When $\mathrm{P_{Mg}}$ in magnesium monoxide (in the growth that favours it most, with chemical potentials relative to the elements of 0 eV for P and -2.1 eV for Mg) is calculated with r2SCAN with HSE06 band edges (remark: not checked against measurements), the E$_{form}$ at the VBM (q = +2) is -2.10 eV and the E$_{form}$ at the VBM (q = +1) is 0.68 eV.
We ran r²SCAN on interstitial O in amorphous In-Ga-Zn oxide (In:Ga:Zn = 1:2:1) (at a site where it rests at charge 0 as a peroxide ion, with O bonded to Zn at 2.04 Å, Zn at 2.04 Å, Zn at 2.05 Å, and O bonded to Ga at 2.01 Å, In at 2.20 Å, Fermi level at the conduction band minimum, against ½O2) (remark: a learned potential made the glass; not checked against measurements, and a related check on crystals missed; one site in one model) and found that its energy of formation for charge state 0 is 0.61 eV.
We ran B2GP-PLYP-D3(BJ)//ωB97X-D3(BJ) on the gas-phase dissociation AlMe2(CH2Ph) → AlMe2 + CH2Ph (remark: not checked against measurements; spin-contaminated) and found that its bond strength (BDE, 0 K) is 3.15 eV.
We ran r2SCAN+rVV10 on a shorted capacitor of polar (Pca21) Hf0.5Zr0.5O2 (001) between Ti-ended TiN(111) electrodes (8 cation planes thick, ordered alloy, rock-salt TiN strained to fit the film, abrupt single-domain model, polarization counted from cubic fluorite, with Ti in place of all the outermost cations at its top interface, polarized toward the top interface, planes counted from the interface that the polarization points away from) (remark: not checked against measurements; the film became distorted at an interface) and found that its Bader charge averaged over the cations in cation plane 1 is 2.19 e, its Bader charge averaged over the cations in cation plane 2 is 2.67 e, its Bader charge averaged over the cations in cation plane 3 is 2.67 e, its Bader charge averaged over the cations in cation plane 4 is 2.67 e, its Bader charge averaged over the cations in cation plane 5 is 2.67 e and its Bader charge averaged over the cations in cation plane 6 is 2.66 e.
When an O atom (bonded to 2 In and 1 Ga at 1.85 to 2.19 Å) in non-crystalline InGaZnO$_{4}$ formed by cooling at 3 kelvin per picosecond (defect-free, quenched sample 1) is calculated with LAK on r2SCAN geometries (remark: such values missed their lab check; a learned potential made the glass), the nuclear quadrupole coupling constant C_Q of ¹⁷O is 3.57 MHz.
We ran ωB97M-V without VV10//ωB97X-D3(BJ) on gaseous RuH3 (name: ruthenium trihydride) and found that its μ is 2.55 D.
We ran LDA on cation–anion codoped Pca2₁ HfO$_{2}$ (Ta on 6.25% of cation sites, N on 3.12% of anion sites) (stress-free, one quasi-random Hf30Ta2O62N2 cell) (remark: not checked against measurements) and found that its unit-cell dimension a is 5.179 Å, its b lattice parameter is 4.968 Å and its lattice constant c is 4.996 Å.
When Cl-atom loss on electron ionization of gaseous RuClBr (products: RuBr⁺ + Cl + 2 e⁻) is calculated with r2SCAN-D4//ωB97X-D3(BJ) (remark: not checked against measurements), the thermochemical threshold at 0 K is 12.10 eV.
When W at the Σ7 (0001) twist grain boundary in hcp Ru (substituting for Ru 3.2 Å from the boundary plane, one solute atom per 1.33 nm²) is calculated with r²SCAN (remark: this method missed its lab check), the solute binding energy relative to a substitutional site in bulk Ru, negative if bound is -0.04 eV.
We ran r2SCAN-D4//ωB97X-D3(BJ) on the gas-phase dissociative electron attachment e⁻ + SiF3(Me-amd) → SiF3⁻ + Me-amd (Me-amd: N,N'-dimethylacetamidinato) (remark: not checked against measurements) and found that its thermochemical threshold at 0 K is 2.25 eV.
When the reaction Ru(tmm)(CO)3 → Ru(tmm)(CO)2* + CO (Ru(tmm)(CO)3 = tricarbonyl(trimethylenemethane)ruthenium) at a full inhibitor layer of butanethiol (bound by BuSH + OH* → C4H9S* + H2O; 3.0 per nm²) on monoclinic ZrO$_{2}$($\bar{1}$11), hydroxylated (4.5 bridging OH per nm²) (1.33 nm² cell, gas at 10 Pa) is calculated with transition-state theory on HSE06-D3(BJ)//r2SCAN+rVV10 (remark: not checked against measurements; an unconfirmed saddle; with estimated vibrations), the log10 of the forward rate constant from the adsorbed state (s⁻¹) at 250 °C is -6.3.
We ran r2SCAN+rVV10//rev-vdW-DF2 on the reaction CH3C(N)N* → CH3CN* + N* on Al/Co-terminated CoAl(110) (remark: not checked against measurements; the slab's lower magnetic state isn't used) and found that its ΔE$_{rxn}$ (species adsorbed separately) is -0.68 eV.
When the Ru(PH$_{3}$) + CO dissociation channel of the isolated Ru(CO)(PH$_{3}$) molecule is calculated with PBE0-D3(BJ)//ωB97X-D3(BJ) (remark: not checked against measurements; a ground state's spin is unsure; a species has a lower, rearranged form), the bond strength (BDE, 0 K) is 2.39 eV.
We ran transition-state theory on r2SCAN+rVV10 on one He atom in amorphous hydrogenated silicon carbide (a-SiC:H) containing 42 at.% hydrogen (Si$_{40}$C$_{44}$H$_{60}$ model) (at one cell's bottleneck, centred 1.83 Å from the nearest atom of the undisturbed glass, closest contact He to H 1.92 Å) (remark: not checked against measurements; the glass is a bond-switching model; uncertain by an order of magnitude or more; a real film may be far more permeable) and found that its log10 permeability coefficient (mol m⁻¹ s⁻¹ Pa⁻¹) for that cell at 25 °C, dilute gas is -19.2, its log10 permeability coefficient (mol m⁻¹ s⁻¹ Pa⁻¹) for that cell at 200 °C, dilute gas is -17.0 and its log10 permeability coefficient (mol m⁻¹ s⁻¹ Pa⁻¹) for that cell at 400 °C, dilute gas is -15.8.
When a Zr atom (in C6H18N3Zr; bonded to 3 N, and to 2 O of the surface) of the adsorbed product of the step O-H* + Zr(NMe2)4 → O-Zr(NMe2)3* + HNMe2 on hydroxylated monoclinic HfO2(-111), with 2.3 terminal OH and 2.3 bridging OH per nm² (coverage 0.76 per nm²) is calculated with PBEsol ΔSCF on r2SCAN+rVV10 geometries (remark: its lab check passed, but had no case like this; its calibration, in a metal, may not carry over; the product may have lower forms; less sure for a transition metal in a compound), the binding energy E$_{b}$ of the zirconium 3d5/2 level with respect to the vacuum level of the surface without adsorbates (calibrated to one measured line) is 185.45 eV.
When the ligand transfer F* + SOCl2 → Cl* + SOFCl, which hands Cl to a top Si atom (originally bonded to 3 O and 1 F) on (101) surface of α-cristobalite SiO$_{2}$ with 4.9 F/nm² (1.63 nm² cell) is calculated with RPBE//r2SCAN+rVV10 (remark: r2SCAN+rVV10 missed its lab check on barriers), the E$_{a}$ from the adsorbed state is 2.52 eV, the transition state energy with respect to the separated reactants is 2.76 eV, the E$_{a}$,rev (from the adsorbed products) is 2.11 eV and the E$_{a}$,overall (largest rise from any state to a later one, incl. desorption) is 2.76 eV.
We ran r²SCAN on an N vacancy near the interface of Si3N4 on the polar faces of GaN (6.0 Å into the GaN from interface 2, the N face, (000-1), of GaN against Si3N4, at a site bonded to 4 Ga) (remark: one site in one model; one charge is only metastable; the same calculation in HSE06 missed its lab check) and found that its trap energy E$_{T}$ − E$_{V}$ for the +1/0 transition, with respect to the GaN valence band is 2.42 eV and its trap energy E$_{T}$ − E$_{V}$ for the 0/-1 transition, with respect to the GaN valence band is 2.60 eV.
When the $\mathrm{C_{Si}}$–$\mathrm{H_{i}}$ pair in 4H-carborundum (4H polytype, charge -1, Cs symmetry, local vibrational mode: the highest of 3, mainly a stretch of C-H) is calculated with r²SCAN (remark: rough, as the stretch pulls hard on its neighbours), the H→D isotope shift of the defect's harmonic vibrational frequency is -691.9 cm⁻¹, the harmonic H/D frequency ratio with the defect's H replaced by D is 1.364 and the change in harmonic wavenumber when the defect's carbon-12 atom is replaced by carbon-13 is -6.6 cm⁻¹.
When B$_{2}$Co$_{3}$Zr in P6/mmm is calculated with r2SCAN+SOC (remark: not checked against measurements; the lattice has imaginary phonons at 295 K in one or more functionals), the ballistic conductance per unit area across the (0001) plane is 1.11 ×10¹⁵ S/m², the ballistic conductance per unit area across the (10$\bar{1}$0) plane is 0.411 ×10¹⁵ S/m², the ballistic conductance per unit area across the (11$\bar{2}$0) plane is 0.406 ×10¹⁵ S/m², the ballistic conductance per unit area across the (10$\bar{1}$1) plane is 0.958 ×10¹⁵ S/m² and the orientation-averaged ballistic conductance per unit area is 0.714 ×10¹⁵ S/m².
We ran optB88-vdW//rev-vdW-DF2 on the reaction 49/6 NiAl(s) + Ni(tmeda)Cl2(g) → 11/6 Ni5Al3(s) + 2/3 AlCl3(s) + 2 AlN(s) + 2 C(s) + 4 CH4(g) (tmeda: tetramethylethylenediamine) (remark: this method missed its lab check, putting depositions too far uphill) and found that its electronic reaction energy ΔE$_{r}$ is -8.83 eV, its free energy change of the reaction at 200 °C, 1 bar of each gas is -10.91 eV, its free energy change of the reaction at 300 °C, 1 bar of each gas is -11.26 eV and its free energy change of the reaction at 400 °C, 1 bar of each gas is -11.60 eV.
When $\mathrm{Zn_{i}}$ in indium monophosphide is calculated with r2SCAN+rVV10 (remark: this charge state isn't settled), the r$_{min}$(Zn–P), charge state q = +1 is 2.49 Å.
When the aqueous cleavage of the Ge-S bond of GeH2(OH)-SGeH3 (a cluster model of GeS2) by OH⁻ (3 further explicit waters, etchant at 1 mol/L, associative path) is calculated with ωB97M-V/C-PCM//B3LYP-D4 (remark: this method missed its lab check), the Gibbs free energy barrier at 25 °C (largest rise from the reactants or any preceding minimum) is 29.3 kJ mol⁻¹ and the per-bond log10 TST rate (rate in s⁻¹) for 1 M etchant at T = 25 °C is 7.7.
We ran PBE0-D3(BJ) on the gas-phase reaction ZnEt → Zn + Et and found that its bond-breaking enthalpy at 298 K is 50.7 kJ mol⁻¹ and its reaction entropy at 298 K and 1 bar is 117 J/(mol K).
We ran B2GP-PLYP-D3(BJ)//ωB97X-D3(BJ) on the gas-phase dissociative electron attachment e⁻ + GeHMe3 → GeMe3 + H⁻ (remark: not checked against measurements) and found that its thermochemical threshold at 0 K is 3.06 eV.